Relaxed structures from a DFT study of In on Ga's site at the Ga core of the 90° Shockley partial in GaP (F-43m)

They can include metastable forms and reference structures, such as a clean host or a free molecule. Learned potentials proposed many of the starting structures, and made any amorphous part.

The defect in the dipole's cell (Ga287InP288), relaxed in r2SCAN:
576
Lattice="18.8726 -18.9398 0.0166 21.1277 18.9398 -0.0294 0 0 15.4207" pbc="T T T"
Ga 21.844 -15.378 0.013
P 15.073 -13.012 0.01
P 21.749 -13.015 0.008
Ga 17.306 -12.22 0.011
P 10.559 -9.855 0.02
P 17.277 -9.854 0.007
Ga 19.509 -9.07 0.006
P 19.546 -6.705 0.005
P 26.158 -6.718 0.002
Ga 28.374 -5.964 0.021
Ga 8.258 -5.884 0.014
Ga 21.774 -5.915 0.003
P 28.438 -3.595 0.016
P 34.829 -3.646 -0.007
P 8.165 -3.527 0.012
P 21.9 -3.549 -0.001
Ga 3.65 -2.754 0.014
Ga 17.5 -2.754 -0.001
P 17.84 -0.405 -0.002
Ga 1.037 0.399 0.017
P 34.078 2.716 0.003
P 20.341 2.761 -0.004
P 13.82 2.893 -0.003
Ga 16.012 3.609 0.003
Ga 22.579 3.564 -0.007
Ga 36.305 3.566 -0.012
P 22.685 5.924 -0.002
P 29.432 5.867 0.034
P 16.078 5.953 0.008
Ga 18.282 6.723 0
Ga 24.924 6.705 0.003
Ga 31.678 6.692 0
P 11.669 9.054 -0.008
P 18.298 9.076 0.004
P 24.954 9.07 -0.001
Ga 13.878 9.814 0.028
Ga 20.506 9.869 -0.005
Ga 27.189 9.864 0.01
P 20.462 12.229 -0.009
P 27.159 12.23 -0.006
Ga 16.047 12.945 -0.006
Ga 22.677 13.021 -0.012
P 22.561 15.381 -0.022
Ga 18.12 16.151 -0.021
P 3.28 -0.402 0.073
Ga 7.564 0.387 0.071
Ga 29.416 3.478 0.089
P 13.85 12.161 0.07
Ga 30.657 -2.894 0.224
Ga 13.38 0.595 0.235
P 31.259 -0.6 0.749
Ga 11.174 0.591 1.347
P 33.324 -0.599 1.642
P 11.783 -3.443 1.802
P 10.559 2.84 1.842
P 16.32 -16.169 1.935
Ga 18.539 -15.369 1.939
P 18.428 -13.011 1.935
P 25.041 -12.981 1.916
Ga 13.914 -12.251 1.939
Ga 20.647 -12.224 1.934
P 13.911 -9.866 1.932
P 20.614 -9.863 1.931
P 27.216 -9.852 1.921
Ga 16.156 -9.068 1.936
Ga 22.828 -9.07 1.931
Ga 29.439 -9.139 1.931
P 29.43 -6.804 1.937
P 16.198 -6.695 1.938
P 22.858 -6.711 1.929
P 9.45 -6.631 1.937
Ga 18.445 -5.913 1.933
Ga 25.074 -5.938 1.927
Ga 11.715 -5.825 1.879
P 25.168 -3.575 1.922
P 4.817 -3.53 1.949
P 18.575 -3.548 1.936
Ga 33.747 -2.921 1.933
Ga 27.381 -2.823 1.937
Ga 14.132 -2.696 1.903
Ga 20.823 -2.747 1.924
P 27.709 -0.462 1.867
P 21.153 -0.394 1.904
Ga 16.841 0.397 1.95
Ga 23.414 0.408 1.856
Ga 37.745 0.412 1.894
P 4.069 2.765 1.923
P 17.05 2.761 1.929
P 23.702 2.761 1.91
Ga 32.837 3.438 1.932
Ga 25.98 3.526 1.918
Ga 6.242 3.61 1.891
Ga 19.262 3.557 1.928
Ga 12.723 3.676 1.904
P 32.793 5.841 1.919
P 19.364 5.919 1.928
P 26.057 5.899 1.924
P 12.767 6.002 1.929
Ga 14.983 6.718 1.935
Ga 21.582 6.717 1.927
Ga 8.364 6.751 1.885
P 21.614 9.08 1.925
P 28.335 9.068 1.938
Ga 17.188 9.845 1.933
Ga 23.839 9.874 1.925
P 17.147 12.199 1.932
P 23.808 12.239 1.919
Ga 19.343 13.002 1.92
Ga 26.037 13.045 1.924
P 19.228 15.362 1.907
Ga 21.421 16.169 1.904
P 21.094 18.53 1.907
Ga 9.44 -9.025 1.952
Ga 31.626 -6.056 2.041
Ga 7.05 -2.685 1.979
P 14.643 -0.379 1.972
Ga 4.423 0.407 1.987
Ga 28.311 6.678 1.965
P 14.986 9.061 1.951
P 6.699 -0.332 2.112
P 30.49 2.657 2.067
P 31.585 -3.717 2.173
Ga 29.86 0.367 2.377
P 11.341 -0.351 3.554
Ga 26.604 0.386 3.746
Ga 34.292 0.388 3.715
P 12.819 -6.638 3.836
P 21.896 -3.555 3.849
Ga 24.12 -2.765 3.845
Ga 10.762 -2.643 3.773
P 24.399 -0.407 3.818
P 36.585 -0.414 3.759
Ga 1.058 0.404 3.843
P 34.048 2.738 3.837
P 13.751 2.767 3.817
P 7.283 2.89 3.84
Ga 22.595 3.56 3.842
Ga 36.297 3.553 3.825
Ga 9.48 3.661 3.782
P 22.699 5.926 3.848
P 9.466 6 3.801
Ga 24.939 6.717 3.85
P 24.978 9.091 3.849
P 20.454 12.216 3.847
P 27.219 12.293 3.846
Ga 22.667 13.011 3.844
P 22.545 15.37 3.833
Ga 18.118 16.17 3.825
P 19.646 -16.173 3.865
Ga 21.853 -15.376 3.869
P 15.068 -13.025 3.86
P 21.744 -13.02 3.863
Ga 17.303 -12.228 3.861
Ga 23.949 -12.23 3.857
P 10.56 -9.865 3.872
P 17.279 -9.864 3.859
P 23.908 -9.876 3.857
Ga 19.51 -9.076 3.858
Ga 26.114 -9.11 3.853
Ga 12.796 -9.029 3.854
P 26.116 -6.769 3.857
P 19.55 -6.713 3.856
Ga 28.336 -6.09 3.864
Ga 15.085 -5.874 3.864
Ga 21.774 -5.916 3.854
Ga 8.338 -5.768 3.871
P 28.329 -3.768 3.852
P 34.835 -3.621 3.877
P 15.186 -3.503 3.873
P 8.358 -3.354 3.873
Ga 3.627 -2.764 3.865
Ga 17.478 -2.738 3.863
P 3.281 -0.406 3.869
P 17.842 -0.391 3.907
Ga 13.55 0.388 3.892
Ga 20.094 0.404 3.862
P 27.077 2.717 3.871
P 20.356 2.762 3.85
Ga 15.958 3.546 3.851
P 16.049 5.907 3.861
P 29.427 5.86 3.919
Ga 11.672 6.746 3.853
Ga 18.259 6.695 3.855
Ga 31.679 6.679 3.855
P 11.664 9.081 3.859
P 18.285 9.053 3.856
Ga 13.884 9.803 3.886
Ga 20.494 9.855 3.853
Ga 27.218 9.905 3.858
P 13.866 12.139 3.926
Ga 16.046 12.961 3.866
Ga 29.401 3.472 3.985
Ga 30.444 -2.922 4.103
Ga 7.726 0.581 4.091
P 29.878 -0.614 4.646
Ga 9.945 0.574 5.165
P 27.804 -0.604 5.513
P 33.417 -0.465 5.692
Ga 37.717 0.401 5.699
P 10.522 2.821 5.689
Ga 8.372 6.732 5.745
P 21.1 18.539 5.731
P 16.297 -16.177 5.784
Ga 18.524 -15.379 5.79
P 18.418 -13.018 5.792
P 25.039 -12.981 5.797
Ga 13.949 -12.217 5.789
Ga 20.639 -12.231 5.791
P 20.605 -9.869 5.789
P 27.219 -9.862 5.78
P 13.93 -9.847 5.776
Ga 16.171 -9.061 5.785
Ga 22.819 -9.077 5.782
Ga 29.434 -9.121 5.805
Ga 9.441 -9.029 5.799
P 29.428 -6.782 5.812
P 16.212 -6.696 5.779
P 22.845 -6.721 5.784
P 9.451 -6.634 5.796
Ga 25.06 -5.96 5.784
Ga 18.455 -5.914 5.783
Ga 11.711 -5.821 5.78
P 4.797 -3.553 5.783
P 18.588 -3.554 5.778
P 25.134 -3.606 5.782
P 11.766 -3.43 5.779
Ga 27.342 -2.912 5.762
Ga 20.832 -2.752 5.779
Ga 33.728 -2.831 5.79
Ga 7.016 -2.695 5.78
Ga 14.092 -2.678 5.822
P 6.476 -0.38 5.849
P 21.167 -0.4 5.782
Ga 4.286 0.399 5.819
Ga 16.706 0.404 5.83
Ga 23.393 0.418 5.764
P 4.064 2.768 5.784
P 17.033 2.759 5.782
P 23.687 2.77 5.778
Ga 19.258 3.548 5.775
Ga 32.919 3.544 5.804
Ga 6.244 3.611 5.789
Ga 12.725 3.575 5.751
Ga 25.949 3.554 5.774
P 12.753 5.932 5.765
P 19.36 5.913 5.781
P 26.047 5.919 5.785
P 32.843 5.91 5.781
Ga 14.963 6.692 5.79
Ga 21.582 6.708 5.776
Ga 28.298 6.702 5.82
P 14.978 9.042 5.81
P 21.612 9.072 5.777
P 28.331 9.084 5.793
Ga 17.184 9.828 5.784
Ga 23.837 9.863 5.776
P 17.151 12.181 5.782
P 23.801 12.227 5.769
Ga 19.342 13.006 5.772
Ga 26.028 13.028 5.768
P 19.226 15.37 5.758
Ga 21.421 16.176 5.759
Ga 31.634 -6.046 5.866
P 14.418 -0.328 5.937
P 30.684 2.704 5.927
P 31.602 -3.704 5.95
Ga 31.281 0.409 6.232
P 9.785 -0.383 7.364
Ga 10.401 -2.676 7.614
P 24.551 -0.406 7.632
Ga 26.854 0.39 7.584
Ga 34.53 0.374 7.573
Ga 9.499 3.622 7.637
P 19.636 -16.175 7.719
Ga 21.842 -15.376 7.722
P 15.072 -13.013 7.721
P 21.747 -13.014 7.718
Ga 17.306 -12.22 7.722
Ga 23.943 -12.188 7.71
P 10.56 -9.858 7.73
P 17.277 -9.855 7.718
P 23.92 -9.838 7.711
Ga 12.806 -9.058 7.706
Ga 19.509 -9.07 7.717
Ga 26.136 -9.07 7.703
P 12.85 -6.686 7.68
P 19.546 -6.705 7.717
P 26.157 -6.715 7.712
Ga 28.374 -5.963 7.732
Ga 8.264 -5.879 7.724
Ga 15.106 -5.902 7.709
Ga 21.774 -5.914 7.714
P 28.437 -3.594 7.727
P 34.828 -3.647 7.703
P 8.172 -3.519 7.718
P 15.236 -3.541 7.704
P 21.9 -3.548 7.711
Ga 3.648 -2.755 7.721
Ga 17.505 -2.755 7.708
Ga 24.129 -2.753 7.705
P 17.858 -0.407 7.704
P 36.732 -0.422 7.66
Ga 1.033 0.399 7.72
Ga 20.082 0.406 7.692
P 27.113 2.736 7.677
P 34.077 2.716 7.714
P 7.334 2.778 7.697
P 20.345 2.762 7.706
P 13.824 2.894 7.702
Ga 16.015 3.612 7.709
Ga 22.582 3.565 7.704
Ga 36.305 3.565 7.699
P 22.687 5.925 7.708
P 29.432 5.867 7.744
P 9.463 5.965 7.665
P 16.078 5.953 7.717
Ga 11.674 6.709 7.691
Ga 18.282 6.724 7.709
Ga 24.925 6.706 7.713
Ga 31.678 6.69 7.71
P 11.668 9.048 7.702
P 18.297 9.076 7.714
P 24.956 9.072 7.709
Ga 13.876 9.81 7.738
Ga 20.505 9.869 7.705
Ga 27.192 9.866 7.72
P 20.461 12.229 7.701
P 27.163 12.234 7.703
Ga 16.045 12.943 7.705
Ga 22.676 13.02 7.698
P 22.56 15.38 7.687
Ga 18.119 16.15 7.689
P 3.274 -0.403 7.765
Ga 7.585 0.395 7.751
Ga 29.416 3.478 7.799
P 13.849 12.158 7.78
Ga 30.657 -2.894 7.935
Ga 13.416 0.593 7.918
P 31.259 -0.6 8.46
Ga 11.189 0.575 8.953
P 33.324 -0.599 9.353
P 11.783 -3.463 9.479
P 10.561 2.811 9.543
P 16.32 -16.169 9.645
Ga 18.54 -15.369 9.65
P 18.428 -13.011 9.647
P 25.039 -12.977 9.622
Ga 20.647 -12.224 9.646
P 13.911 -9.866 9.644
P 20.613 -9.863 9.642
P 27.216 -9.856 9.626
Ga 16.156 -9.067 9.648
Ga 22.827 -9.07 9.642
Ga 29.438 -9.141 9.64
P 29.43 -6.805 9.646
P 22.858 -6.711 9.64
P 9.449 -6.634 9.646
Ga 18.445 -5.912 9.646
Ga 25.073 -5.937 9.638
Ga 11.716 -5.838 9.572
P 25.168 -3.574 9.633
P 18.575 -3.547 9.649
Ga 33.747 -2.922 9.643
Ga 27.38 -2.822 9.648
Ga 14.129 -2.695 9.608
Ga 20.822 -2.747 9.636
P 27.708 -0.461 9.578
P 21.153 -0.394 9.618
Ga 16.858 0.399 9.65
Ga 23.414 0.408 9.568
Ga 37.747 0.412 9.604
P 4.067 2.765 9.63
P 17.052 2.763 9.636
P 23.702 2.761 9.621
Ga 32.837 3.437 9.642
Ga 25.98 3.525 9.629
Ga 6.237 3.617 9.6
Ga 19.264 3.559 9.637
Ga 12.72 3.665 9.61
P 32.793 5.84 9.63
P 19.365 5.92 9.637
P 26.056 5.899 9.635
P 12.765 5.994 9.637
Ga 8.366 6.745 9.583
Ga 14.98 6.715 9.645
Ga 21.583 6.718 9.636
P 21.614 9.081 9.635
P 28.334 9.067 9.648
Ga 17.187 9.844 9.643
Ga 23.839 9.874 9.635
P 17.146 12.198 9.642
P 23.807 12.238 9.629
Ga 19.343 13.002 9.63
Ga 26.036 13.043 9.633
P 19.228 15.362 9.617
Ga 21.421 16.169 9.614
P 21.098 18.53 9.616
Ga 13.915 -12.251 9.65
Ga 9.439 -9.027 9.661
P 16.197 -6.695 9.651
P 4.815 -3.533 9.657
Ga 7.049 -2.695 9.683
P 14.666 -0.379 9.665
Ga 4.411 0.405 9.674
Ga 28.311 6.677 9.675
P 14.984 9.058 9.661
Ga 31.625 -6.057 9.75
P 6.68 -0.345 9.77
P 30.49 2.656 9.778
P 31.585 -3.718 9.883
Ga 29.859 0.367 10.088
P 11.42 -0.434 11.114
Ga 34.295 0.388 11.426
P 12.814 -6.634 11.543
Ga 10.778 -2.686 11.458
P 24.398 -0.408 11.531
P 36.589 -0.414 11.47
Ga 26.603 0.386 11.457
P 34.048 2.738 11.548
P 13.751 2.768 11.527
P 7.277 2.891 11.545
Ga 36.298 3.553 11.536
Ga 9.479 3.661 11.482
P 9.464 6.002 11.502
P 22.547 15.371 11.543
Ga 18.119 16.17 11.536
P 19.646 -16.175 11.576
Ga 21.854 -15.379 11.58
P 15.068 -13.023 11.573
P 21.745 -13.022 11.573
Ga 17.303 -12.228 11.572
Ga 23.95 -12.231 11.568
P 10.56 -9.865 11.583
P 17.279 -9.864 11.57
P 23.908 -9.877 11.568
Ga 19.509 -9.076 11.569
Ga 26.116 -9.113 11.56
Ga 12.795 -9.025 11.565
P 26.117 -6.772 11.566
P 19.549 -6.713 11.568
Ga 28.336 -6.09 11.574
Ga 15.081 -5.87 11.575
Ga 21.773 -5.917 11.566
Ga 8.336 -5.768 11.579
P 28.329 -3.768 11.562
P 21.895 -3.555 11.561
P 34.836 -3.62 11.587
P 15.179 -3.499 11.583
P 8.36 -3.354 11.578
Ga 3.629 -2.764 11.575
Ga 24.119 -2.766 11.557
Ga 17.473 -2.735 11.573
P 3.29 -0.405 11.575
P 17.834 -0.388 11.621
Ga 1.064 0.403 11.552
Ga 13.571 0.385 11.58
Ga 20.089 0.405 11.575
P 27.077 2.717 11.582
P 20.354 2.762 11.561
Ga 15.958 3.546 11.558
Ga 22.593 3.56 11.553
P 16.05 5.908 11.57
P 22.698 5.926 11.559
P 29.427 5.86 11.629
Ga 11.672 6.745 11.56
Ga 18.261 6.695 11.564
Ga 24.938 6.716 11.56
Ga 31.679 6.68 11.566
P 11.664 9.081 11.567
P 18.286 9.054 11.566
P 24.977 9.091 11.559
Ga 13.885 9.803 11.596
Ga 20.495 9.856 11.563
Ga 27.217 9.904 11.568
P 13.867 12.14 11.636
P 20.454 12.217 11.557
P 27.218 12.292 11.556
Ga 16.046 12.961 11.576
Ga 22.667 13.011 11.554
Ga 7.64 0.565 11.742
Ga 29.401 3.472 11.696
Ga 30.444 -2.922 11.813
P 29.878 -0.614 12.356
In 9.962 0.52 12.878
P 27.804 -0.605 13.224
P 33.417 -0.465 13.401
Ga 37.722 0.402 13.41
P 10.547 2.925 13.418
P 21.108 18.541 13.444
P 16.299 -16.177 13.495
Ga 18.526 -15.38 13.501
P 18.419 -13.019 13.502
P 25.041 -12.984 13.508
Ga 13.948 -12.213 13.5
Ga 20.641 -12.232 13.501
P 20.606 -9.87 13.499
P 27.22 -9.862 13.488
P 13.927 -9.841 13.489
Ga 16.169 -9.058 13.495
Ga 22.82 -9.079 13.493
Ga 29.435 -9.121 13.514
Ga 9.44 -9.028 13.509
P 29.429 -6.782 13.522
P 16.208 -6.693 13.489
P 22.846 -6.722 13.495
P 9.448 -6.634 13.506
Ga 25.061 -5.963 13.494
Ga 18.453 -5.912 13.493
Ga 11.707 -5.817 13.491
P 4.798 -3.553 13.495
P 18.584 -3.552 13.489
P 25.135 -3.609 13.492
P 11.756 -3.425 13.498
Ga 27.343 -2.913 13.472
Ga 20.829 -2.752 13.49
Ga 33.729 -2.831 13.5
Ga 7.017 -2.696 13.49
Ga 14.082 -2.674 13.533
P 21.161 -0.4 13.496
Ga 4.279 0.394 13.541
Ga 16.686 0.406 13.543
Ga 23.389 0.418 13.477
P 4.063 2.764 13.496
P 17.027 2.759 13.493
P 23.685 2.77 13.489
Ga 19.254 3.547 13.486
Ga 32.919 3.545 13.514
Ga 6.244 3.606 13.5
Ga 12.753 3.609 13.463
Ga 25.948 3.553 13.484
P 19.359 5.912 13.491
P 26.046 5.918 13.495
P 32.843 5.912 13.491
P 12.768 5.957 13.475
Ga 8.373 6.731 13.451
Ga 14.975 6.708 13.5
Ga 21.58 6.708 13.486
Ga 28.298 6.702 13.53
P 14.985 9.053 13.52
P 21.611 9.071 13.488
P 28.33 9.083 13.503
Ga 17.19 9.834 13.494
Ga 23.837 9.862 13.486
P 17.154 12.185 13.493
P 23.801 12.226 13.48
Ga 19.345 13.009 13.483
Ga 26.027 13.028 13.478
P 19.229 15.372 13.468
Ga 21.424 16.177 13.469
Ga 31.634 -6.046 13.576
P 6.468 -0.38 13.569
P 30.685 2.704 13.637
P 31.602 -3.704 13.66
P 14.388 -0.322 13.653
Ga 31.282 0.409 13.942
P 9.767 -0.423 15.239
P 24.551 -0.406 15.342
Ga 26.854 0.39 15.293
Ga 34.531 0.374 15.282
P 19.637 -16.175 15.431
Ga 23.946 -12.191 15.422
P 23.921 -9.84 15.422
Ga 26.137 -9.073 15.414
Ga 12.803 -9.049 15.419
P 12.843 -6.673 15.398
Ga 15.102 -5.898 15.42
P 15.231 -3.538 15.415
Ga 24.129 -2.754 15.414
Ga 10.399 -2.7 15.363
P 36.734 -0.421 15.369
Ga 20.07 0.406 15.404
P 27.114 2.736 15.386
P 7.341 2.776 15.407
Ga 9.496 3.652 15.362
P 9.46 5.989 15.385
Ga 11.677 6.716 15.403
